{"compound": "Bi3NaO3SICl", "space_group": "Pmma", "method": "r²SCAN+rVV10", "bulk modulus [GPa]": 38}
{"compound": "NaBiS2", "space_group": "P41212", "method": "HSE06 with spin-orbit coupling", "offset of the lowest direct bandgap above the fundamental bandgap (HSE06 hybrid functional with spin–orbit interaction) [eV]": 0.00, "HSE06 band gap reduction due to spin-orbit coupling [eV]": 0.66}
{"compound": "Mg3HfSn4I18", "space_group": "P3", "system": "(11-29) surface", "method": "r²SCAN", "surface energy per unit area [J/m2]": 0.09}
{"compound": "Sr3SiO5", "space_group": "P4/ncc", "method": "r²SCAN+U, at the ground state's structure", "estimated E_C − E_5d(Ce³⁺) [eV]": 1.21}